Crystal  System  Theory  Remark  Result
Si-N bond breaking in silicon nitride (modeled by the cluster Si(NH2)2(OH)-NH2) by an aqueous etchant of HF plus H3PO4  3 more waters included explicitly, 1 mol dm⁻³ etchant with its components already associated, proceeds associatively  ωB97M-V/SMD//B3LYP-D4  this method missed its lab check  electronic energy of the third transition state (hydrogen transfer) with respect to the separated reactants -162.3 kJ/mol; E(adduct INT4) − E(separated reactants) -164.4 kJ/mol; electronic energy of the fourth transition state relative to the separated reactants (Si-O forms) -136.3 kJ/mol; electronic energy ΔE of intermediate 5 (adduct) with respect to the free reactants -193.8 kJ/mol; electronic energy of the fifth transition state relative to the separated reactants (2 H transfers) -186.5 kJ/mol; electronic energy of the sixth intermediate relative to the separated reactants (adduct) -230.9 kJ/mol
Si-N bond breaking in silicon nitride (modeled by the cluster Si(NH2)3-N(SiH3)2) by an aqueous etchant of HF plus H3PO4  3 more waters included explicitly, 1 mol dm⁻³ etchant with its components already associated, proceeds associatively  ωB97M-V/SMD//B3LYP-D4  this method missed its lab check  apparent electronic barrier of the third transition state from the separated reactants, Si-O forms and H transfer -145.4 kJ/mol
Ga–P bond oxidation in Ga(OH)2(H2O)-PH2 (GaP cluster model) by aqueous H2O2  1 M etchant, +4 explicit H2O, multi-step oxidation  ωB97M-V/SMD//B3LYP-D4  this method missed its lab check; probably too high, as this functional overestimates saddles with a long O-O bond; includes the metal's uptake of water; the metal may hold too few waters  electronic energy of the third transition state relative to the separated reactants (P-O forms, Ga-P breaks, O-O breaks and H transfer) 54.9 kJ/mol